A neutral C interstitial in HfZr3NbN5 (space group I4mm) (50-atom cell, from the pure elements) was studied in PBEsol (remark: doubtful), where its formation energy equals 6.32 eV.
Within SevenNet-0 (machine-learned potential), Sn substituting for Al (site 3 of 3) in Ca2MgAu3Al4 (space group C222) (1 in 12) is found to have a substitution energy of -0.17 eV.
Within PBEsol, the (10-11) surface of YCr2O6 (space group P-31m) (12.7 Å film) is found to have a work function of 5.17 eV.
Within SOGGA, Ir substituting for Rh in EuRhAl4Si2 (space group P4/mmm) (1 in 4) is found to have a density of states within about 0.4 eV of the Fermi level of 0.592 states/eV per atom, a spin polarisation near the Fermi level of 56.56 %, a net spin moment of the cell of 27.26 μB and a largest spin moment on one atom of 6.490 μB.
Within PBEsol, Sc8BiSbSe6 (space group Cmmm, orthorhombic) is found to have a formation energy of -1.44 eV per atom.
A slab model of the (100) surface of Ca4GeS5 (approximately 9 Å thick, indexed in the ordered unit cell, with Cd on the outermost Ca sites) was studied in HSEsol, where its calculated smallest direct gap equals 2.636 eV.
Within r2SCAN, Al(Ti) in alpha-TiAu (1-in-16 replacement) is found to have a density of states within about 0.4 eV of the Fermi level of 0.566 states/eV per atom.
Within LDA, Sn substituting for P (next to 4 Al) in GaAl5N3P3 (space group P3m1) (1 in 12) (remark: doubtful: it includes the strain energy of another functional's geometry) is found to have a substitution energy of 2.93 eV.
Within DD-RSH-CAM, Mg substituting for Zn (site 1 of 6) in AgZn3InS5 (space group P1) (1 in 12) is found to have a calculated widest gap near the Fermi level of 3.101 eV and a calculated gap between filled and empty levels of 3.101 eV.
Within PBEsol, V substituting for Mo (site 3 of 5) in W3Mo5 (space group Pmm2) (1 in 20) is found to have a substitution energy of -0.45 eV.
Within PBEsol, Sr(Ba) in BaCu2O2 (space group I41/amd, tetragonal) (1-in-6 replacement) is found to have a calculated widest gap near the Fermi level of 1.314 eV and a calculated gap between filled and empty levels of 1.314 eV.
Within HSE06, CdHg3Te4 (space group I-42m) is found to have a calculated widest gap near the Fermi level of 0.265 eV and a calculated gap between filled and empty levels of 0.265 eV.
Within r2SCAN-L, ordered Sn0.2Ge0.8S0.4Se0.6 (space group R3m, rhombohedral) (remark: doubtful: the gap is so narrow that the bands may be inverted) is found to have an electron effective mass of 0.16 electron masses.
A neutral Se vacancy (next to 3 Hg and 1 Zn) in Hg2ZnSe3 (space group P3m1) (24-atom cell) was studied in r2SCAN, where its mean outward shift of the defect site's first shell of neighbours equals -0.364 Å and its largest shift of a host atom equals 0.663 Å.
Within PBEsol, V2PtNi8 (space group C2/m, monoclinic) is found to have a density of states within about 0.4 eV of the Fermi level of 1.169 states/eV per atom.
Within PBEsol, Zr8GaCo3 (space group P422, tetragonal) is found to have a bulk modulus of 125 GPa.
Within SOGGA, a (11-20)-oriented surface of Sn2Si7C (space group R3m, rhombohedral) (7.7 Å thin film) is found to have a work function of 4.48 eV.
In(Ga) in Sc2ZnGa (space group P4/mmm, tetragonal) (1-in-8 replacement) was studied in r2SCAN, where its substitution energy equals 0.42 eV.
Within r2SCAN, V(Te) (q = 0) (site 2 of 2) in Zr2Te (space group C2/m, monoclinic) (36-atom supercell) is found to have a density of states within about 0.4 eV of the Fermi level of 0.740 states/eV per atom.
Within MS-B86bl, the (100) surface of SrPd2Sb2 (space group P4/nmm) (11.6 Å film) is found to have a density of states within about 0.2 eV of the Fermi level of 0.479 states/eV per atom.
Within r2SCAN+D4, Ba(Rb) (7-fold site) in Rb2LiAsO4 (space group P21, monoclinic) (1-in-8 replacement) is found to have a net spin moment of the cell of 1 μB and a largest spin moment on one atom of 0.238 μB.
The (110) surface of La5As4S (space group I4/mmm) (9.1 Å film) was studied in r2SCAN, where its calculated band gap equals 0.00 eV.
Cd substituting for Zn in ZnCN2 (space group I-42d) (1 in 12) was studied in PET-OMat-S+D3(BJ) (machine-learned potential), where its substitution energy equals 0.74 eV.
Within AM05, the (010) surface of Cs4RhO4 (space group C2/m) (13.2 Å film) is found to have a largest spin moment on one atom of 1.478 μB.
Sn(i) (q = 0) in SrMgAlSn2 (space group I-4m2, tetragonal) (45-atom supercell) was studied in PBEsol, where its density of states within about 0.4 eV of the Fermi level equals 0.376 states/eV per atom.
Sb substituting for Sn in K2SrSnBr6 (space group R3) (1 in 4) was studied in LDA, where its calculated gap between filled and empty levels equals 0.588 eV.
Within PBEsol, As(i) (q = 0) in In4Al3AsSb6 (space group Cm, monoclinic) (42-atom supercell) (remark: doubtful) is found to have a net spin moment of the cell of 0.229 μB and a largest spin moment on one atom of 0.028 μB.
A (100)-oriented surface of MgAg2GeS4 (space group I-4, tetragonal) (11.3 Å thin film) was studied in HSE06, where its calculated smallest direct gap equals 2.525 eV.
Within r2SCAN, In(Rh) (q = 0) in RhIn2 (space group I4/mcm, tetragonal) (24-atom supercell) is found to have a density of states within about 0.4 eV of the Fermi level of 0.460 states/eV per atom.
Within r2SCAN, Tl(Ge) in Cd2GeAs4 (space group Pnma, orthorhombic) (1-in-4 replacement) is found to have a lattice constant a of 7.285 Å, a lattice constant b of 7.580 Å, a lattice constant c of 12.80 Å, a mean distance from the doped site to its 4 nearest neighbours of 2.677 Å and a change in volume per atom of 1.802 %.
V(Ni) (q = 0) in SrNi2Si (space group Pmmn, orthorhombic) (32-atom supercell) was studied in MGGAC, where its density of states within about 0.4 eV of the Fermi level equals 0.461 states/eV per atom.
Within DD-RSH-CAM, Co substituting for Li in K2LiAlH6 (space group Fm-3m) (1 in 4) is found to have a calculated widest gap near the Fermi level of 3.483 eV, a calculated gap between filled and empty levels of 3.483 eV, a net spin moment of the cell of 2 μB and a largest spin moment on one atom of 1.942 μB.